{"formula": "calcium vanadium oxide CaV4O8", "sg": "Cm", "xc": "r2SCAN+U", "electron m* (∥ b) [m₀]": 2.6, "a-axis electron effective mass [m₀]": 3.4}